orthorhombic thallium silver tin sulfide (Tl₂Ag₂SnS₄) (space group Ibam)
functional: HSE
theoretical Eg: 2.2 eV

orthorhombic LiCl·H₂O (space group Cmcm)
functional: r2SCAN+rVV10
mass density: 1.86 g/cm3
decomposition energy ΔEd (compound minus competing phases): -6 meV atom⁻¹
atomization energy per atom: 3.61 eV per atom
expt.: LiCl(H2O) (tetragonal, P42/nmc): density = 1.78 g/cm³